Simulation summary

Compound, Space group, experiment, Functional, Result
La2SbH3, P-3m1, -, r2SCANh, heat of formation -1.0 eV/atom
yttrium niobium rhenium nitride Y₂NbReN₆, P2₁, -, r2SCAN meta-GGA, volume per atom 12 Å3/atom
calcium sulfide CaS₂, P6₃/mmc, -, HSE06+D3, magnetic moment 0.0 μB per atom
manganese scandium oxide MnScO₃, R3̄, "MnScO3 (hexagonal, LuMnO3 type, P63cm): density 4.48 g/cm³ (X-ray)", r2SCAN+U, density ρ 4.43 g cm⁻³